First-principles data

Calculations on gaseous Ni(SiHCl2)(dmap) (dmap: 1-dimethylamino-2-propoxide) with ωB97M-V//ωB97X-D3(BJ) (remark: a ground state's spin is unsure) yield a spin multiplicity M of the ground electronic state of 3.
Calculations on chd adsorbed on Ir(111) precovered with 1.9 (EtCp) per nm² (1.61 nm² cell, chd: 1,3-cyclohexadiene) with optB88-vdW//rev-vdW-DF2 (remark: the same calculation in rev-vdW-DF2 missed its lab check on clean surfaces) yield a chemisorption or physisorption energy (negative if bound) of -2.05 eV.
Calculations on the recoil ejection of Si from the surface of β-Si$_3$N$_4$(10$\bar{1}$0), initially bare, with 2 N replaced by 3 O at 3.0 per nm² (kick along the outward normal to Si, 2 Si-N and 2 Si-O bonds to the surface, 0.88 Å below the highest atom, 1.32 nm² cell at 0 K, one trajectory at 21.42 eV recoil) with r2SCAN molecular dynamics yield a force on silicon directed back towards the surface at 41.48 fs of 3.50 eV/Å, a force on silicon directed back towards the surface at 52.23 fs of 2.17 eV/Å, a force on silicon directed back towards the surface at 64.78 fs of 1.26 eV/Å, a force on silicon directed back towards the surface at 81.27 fs of 0.79 eV/Å and a force on silicon directed back towards the surface at 99.15 fs of 0.24 eV/Å.
Calculations on an F atom (bonded to W, and to Ga of the surface; F-W 2.17 Å, F-surface Ga 1.92 Å) of intact adsorbed WF6 on bare GaN(10-10) (coverage 1.01 per nm²) with HSE06 ΔSCF on r2SCAN+rVV10 geometries (remark: its lab check passed, but had no case like this; partly dissociated, with a bond stretched by over 18%) yield a F 1s binding energy (referenced to the vacuum level of the adsorbate-free surface, calibrated to one measured line) of 689.98 eV.
With DD-PBE0 on HSE06 geometries, we obtain for the W$_{Hf}$ defect in ferroelectric orthorhombic hafnium oxide (charge -3, spin 1/2, about C1 symmetry, nucleus: Hf with 8 O at 2.03 to 2.86 Å, 3.7 Å from the atom with the most spin) (remark: the electron may be partly the host's own) a ∫(ρ↑ − ρ↓) dV over the atom's Voronoi cell of 0.005 electrons.
Calculations on an ordered monolayer of the alcohol C10H5F17O (R-OH → RO* + ½ H2, R = 1H,1H,2H,2H-perfluorodecyl) on bare Ag(111) (2.78 molecules per nm², 1 per cell) with r2SCAN+rVV10 on rev-vdW-DF2 geometries (remark: this kind of calculation missed its lab check; such changes were mostly too negative) yield a work function shift ΔΦ on coating of -0.04 eV.
With HSE06, we obtain for the F$_{O}$–Al$_{Hf}$ pair in HZO (Pc) (polar orthorhombic phase, Hf and Zr in alternate (001) planes, charge +1, spin 1/2, on the O site with 2 Hf and 1 Zr at a mean 2.11 Å, about C1 symmetry, nucleus: F with 1 Hf at 2.08 Å and 1 Zr at 2.21 Å, part of the defect, 2.61 Å from the atom with the most spin) (remark: a lower, rearranged state exists; in a test radical the isotropic part was over 25% off the all-electron value) a ¹⁹F hyperfine A-tensor eigenvalue with the smallest absolute value of -8.94 MHz, an intermediate-magnitude principal value of the ¹⁹F hyperfine tensor of -9.16 MHz, a ¹⁹F principal hyperfine coupling constant (largest in magnitude) of 29.1 MHz and an A$_{FC}$^core(¹⁹F) of -6.41 MHz.
Calculations on the P$_{S}$ defect in sphalerite (zinc sulfide) (net spin moment: 1 μB for charge +2, 0 μB for charge +1) with DD-r2SCAN (remark: one charge is never the lowest (negative U); such values missed their lab check) yield a photon energy of vertical emission on electron capture at charge +2, if radiative of 2.88 eV and a Franck-Condon photoionization energy for hole release from charge +2 of 1.06 eV.
Calculations on the Se$_{O}$ defect in ferroelectric lithium niobate (R3c) with G0W0 from r2SCAN + r2SCAN relaxation energies (remark: the host's gap is unsure; not converged with the cell's size; not checked against measurements) yield an ε(2+/0) − E$_v$ of 3.00 eV.
With HSE06-D3(BJ)//r2SCAN+rVV10 with a ωB97M-V cluster correction, we obtain for the etch step (*O)2SiF2 + Cl2(g) → (*O)SiClF2 + *OCl (Cl2 breaking the Si-O back bond; once the site has reacted with 1 HF) on SiO$_2$ (amorphous, free surface OH: 1.4 nm⁻²) (Si site with initial bond lengths Si-F 1.58, 1.58 Å and Si-O 1.59, 1.61 Å, breaking the 1.61 Å bond, 1.45 nm² cell) (remark: not checked against measurements; one patch of a glass that a learned potential made; one site of one small amorphous model; other bonds change too; the surface is metastable, as it has a lower form) a reaction energy from separated reactants to product of 0.53 eV.
With CCSD(T)//ωB97X-D3(BJ), we obtain for the gas-phase reaction between MoO$_2$Cl$_2$ and GeH$_4$ yielding the addition product Mo(GeH$_3$O)(OH)Cl$_2$ (remark: not checked against measurements; its basis overbinds saddles with such heavy atoms, so the barrier is probably too low) a Δ‡H at 298 K (singlet PES, referenced to separated reactants) of 160.5 kJ mol⁻¹.
Calculations on the H$_2$O$_2$ adsorption complex on clean Pd(111) (undissociated, 0.95 molecules/nm²) with r2SCAN+rVV10 (remark: this method missed its lab check; at best metastable, as a reacted form is lower in r2SCAN+rVV10) yield an E$_{slab}$+ads − E$_{slab}$ − E$_{ads}$,free of -0.64 eV.
Calculations on the reaction 2 MoH2Cp2(g) + (CH3)3CNH2(g) → Mo2N(s) + 61/14 CpH(g) + 31/14 CH4(g) with r2SCAN+rVV10//rev-vdW-DF2 (remark: this method missed its lab check, putting depositions too far uphill) yield an electronic energy of reaction of 0.07 eV, a ΔG at 200 °C with each gas at 1 bar of -2.78 eV, a ΔG at 300 °C with each gas at 1 bar of -3.35 eV and a ΔG at 400 °C with each gas at 1 bar of -3.91 eV.
With HSE06, we obtain for the Hf$_{Y}$ defect in cubic yttrium oxide (Ia$\bar{3}$) (6-fold O-coordinated Y site, mean distance 2.28 Å, total magnetic moment 1 μB for q = 0 and 0 μB for q = -1, metastable configuration for q = 0) (remark: a lower electronic state was found; the host also self-traps holes; such values missed their lab check) a PL FWHM (0 K, hole capture, initial charge -1) of 0.46 eV.
With HSE06, we obtain for the Si₂N dangling-bond center near the Si(001)–Si$_3$N$_4$ interface after F addition (depth in a-Si$_3$N$_4$ = 0.4 Å, relative to interface 1) (remark: one site in one model; the defect moves or rebonds away from this site; the site was built around H, so may be tight; a lower structure may be missing; its depth differs with its charge; not checked against measurements) an E$_b$ (>0 bound) vs. interstitial F at 4.5 Å in a-Si$_3$N$_4$, E$_F$ = E$_{VBM}$(Si) of -2.13 eV, an E$_B$ for F relative to F_i 4.5 Å into a-Si$_3$N$_4$ (E$_F$ at Si midgap, E$_B$ > 0 bound) of -2.40 eV and an E$_b$ (>0 bound) vs. interstitial F at 4.5 Å in a-Si$_3$N$_4$, E$_F$ = E$_{CBM}$(Si) of -3.51 eV.
Calculations on a Ga atom (in C2H6Ga; bonded to 2 C, and to Si of the surface) of the adsorbed product of the step Si-H* + GaMe3 → Si-GaMe2* + CH4 on H-terminated Si$_{0.5}$Ge$_{0.5}$(100)-(2×1) (one H per dimer atom) (surface coverage 0.82 nm⁻²) with r2SCAN ΔSCF on r2SCAN+rVV10 geometries (remark: its lab check passed, but had no case like this; one random arrangement of the alloy; its calibration, in a metal, may not carry over; the product may have lower forms) yield a Ga 2p3/2 binding energy (referenced to the vacuum level of the adsorbate-free surface, calibrated to one measured line) of 1121.71 eV.
Calculations on CH3 adsorbed on Al-terminated D023-ZrAl3(110) with detailed balance with unit sticking on optB88-vdW//rev-vdW-DF2 (remark: the same calculation in rev-vdW-DF2 missed its lab check on binding energies) yield a log10 of the rate constant for desorption in s⁻¹ at 200 °C of -6.7, a log10 of the rate constant for desorption in s⁻¹ at 300 °C of -2.8 and a log10 of the rate constant for desorption in s⁻¹ at 400 °C of -0.2.
Calculations on an In vacancy near the interface of Al2O3 on In-terminated InP(001) (9.4 Å into the InP from interface 2, the lower cation-terminated (001) face of InP against Al2O3, at a site bonded to 4 P) with HISS (remark: one site in one model; a metastable level in HSE06; the defect moves or rebonds away from this site; the same calculation in HSE06 missed its lab check) yield a defect transition level (+1/0) above E$_V$ of InP of 1.47 eV, a defect transition level (0/-1) above E$_V$ of InP of 1.56 eV and a defect transition level (-1/-2) above E$_V$ of InP of 0.71 eV.
With r2SCAN+rVV10, we obtain for one Kr atom in amorphous MgSiO3 (at one cell's bottleneck, in a ring of 3 Mg, 6 Si and 9 O atoms, centred 1.11 Å from the nearest atom of the undisturbed glass, closest contact Kr to O 2.61 Å) (remark: a learned potential made the glass; bonds of the glass change; a lower path may be missing) a site-to-site jump distance across the barrier of 1.5 Å, a maximum net host-atom displacement Δr$_{max}$ for the jump of 2.6 Å, an energy barrier for that single jump from its higher-energy side at coarser settings of 0.48 eV and an E$_m$ of that single hop from its lower-energy site (coarser settings) of 1.34 eV.
Calculations on a single H adatom on clean ZrN(100) with r2SCAN+rVV10 (remark: not checked against measurements; the program warned about an electronic state) yield an E$_{ad}$, free-atom reference (negative for exothermic adsorption) of -2.678 eV.
Calculations on H_i defect in amorphous Ga-Zn oxide, cation ratio Ga:Zn = 5:1 (N = 174 atoms, sample 2) with HSE06 (relaxed in HSE06) + transition-state theory with r2SCAN prefactors (remark: a learned potential made the glass; the activation energy is too high, to judge by measurements) yield a log10 of the defect diffusion coefficient in cm²/s for charge state +1 at 100 °C of -12.7, a log10 of the defect diffusion coefficient in cm²/s for charge state +1 at 200 °C of -10.5, a log10 of the defect diffusion coefficient in cm²/s for charge state +1 at 300 °C of -9.2 and a log10 of the defect diffusion coefficient in cm²/s for charge state +1 at 400 °C of -8.3.
Calculations on an O atom (neighbours Ga at 1.95 Å (which has 4 O), Zn at 2.07 Å (3 O), Zn at 2.09 Å (5 O), In at 2.11 Å (4 O); 2.42 Å from the defect) at an O vacancy (charge 0; the missing O was bonded to 1 In, 1 Ga and 1 Zn; nearest metals Ga at 1.6 Å, Zn at 1.8 Å, In at 2.5 Å, Zn at 3.2 Å and Ga at 3.3 Å) in amorphous In-Ga-Zn oxide (In:Ga:Zn = 1:2:1) (1 eV broadening, energy scale calibrated to ZnO's measured peak) with LAK with a full core hole on r2SCAN geometries (remark: not checked against measurements; a learned potential made the glass) yield an oxygen K-edge photoabsorption cross section at peak 1 of 3 of 0.36 Mb, a X-ray absorption cross-section σ at the 2nd of 3 O K-edge peaks of 1.43 Mb and an O K-edge XANES peak cross-section (peak 3 of 3) of 0.51 Mb.
With HSE06 on r2SCAN geometries, we obtain for an O atom (bonded to 2 In and 2 Zn; 3.89 Å from the defect) at interstitial H (charge -1; as H on metal; nearest metals Zn at 1.6 Å, Zn at 1.8 Å, Zn at 3.0 Å, Zn at 3.6 Å and Ga at 3.7 Å) in amorphous In-Ga-Zn oxide (In:Ga:Zn = 3:1:2) (remark: such values missed their lab check; a learned potential made the glass; usually not the lowest form at this charge; includes a lasting rearrangement of the glass; the sign means little, as η is near 1) a NQCC C_Q for ¹⁷O of 1.82 MHz.
Calculations on rutile GeO2 (P42/mnm) with Sn on 4.17% of the Ge sites (1.5×10²¹ cm⁻³) (periodic array of neutral dopants, at the undoped r2SCAN lattice, no spin-orbit coupling) with TASK on r2SCAN geometries (remark: not checked against measurements) yield a dopant-induced VB edge shift (host-core reference) of -0.019 eV, a Bloch character retained by the valence band edge of 99 %, a Sn contribution to the valence band maximum of 0.0 %, a ΔE$_{CBM}$ (doped minus undoped, host cores aligned) of 0.078 eV, a remaining spectral weight at the bottom of the conduction band of 99 % and a Sn contribution to the conduction band minimum of 2.0 %.